DFT results

## the aqueous equilibrium [Ru(H2O)6]³⁺ + C2H2N3⁻ ⇌ [Ru(C2H3N3)(OH)(H2O)4]²⁺ + H2O, ligand, in any protonation state: 1,2,4-triazole
PBE0-D3(BJ)/SMD//B3LYP-D4 with no outer waters results
remark: the same calculation in ωB97M-V/SMD missed its lab check; the method's mean absolute error on like measurements is 8.8 log units
decadic logarithm of the complexation constant at 25 °C: 31.5

## [Bi(H2O)8]³⁺ + NH3 ⇌ [Bi(NH3)(H2O)7]³⁺ + H2O in water
PBE0-D3(BJ)/SMD//B3LYP-D4 with no outer waters results
remark: the same calculation in ωB97M-V/SMD missed its lab check; the method's mean absolute error on like measurements is 8.8 log units
decadic logarithm of the complexation constant at 25 °C: 5.5

## the aqueous equilibrium [Co(H2O)6]²⁺ + C3H3NS ⇌ [Co(C3H3NS)(H2O)5]²⁺ + H2O, ligand, in any protonation state: thiazole
r2SCAN-D4/SMD//B3LYP-D4 with no outer waters results
remark: the same calculation in ωB97M-V/SMD missed its lab check; the method's mean absolute error on like measurements is 8.8 log units
decadic logarithm of the complexation constant at 25 °C: 1.1

## [Ga(C3H4N2)(H2O)5]³⁺ + C3H4N2 ⇌ [Ga(C3H4N2)2(H2O)4]³⁺ + H2O in water, ligand, in any protonation state: imidazole
PBE0-D3(BJ)/SMD//B3LYP-D4 with 12 explicit outer waters results
remark: the same calculation in ωB97M-V/SMD missed its lab check; the method's mean absolute error on like measurements is 2.2 log units
decadic logarithm of the complexation constant at 25 °C: 4.0